Task: estimate the rev-vdW-DF2 result for the band of the W-F stretch of F bonded to W (one mode per cell) at the reacting site before the step WF5* → WF4* + F* (earlier: WF6 dissociates at its bond to F) on bare molybdenum (110) substrate (lateral cell size 1.1 nm²) (remark: not checked against measurements).
Answer: infrared intensity I_⊥ (per cell, field perpendicular to the surface plane) 110 km/mol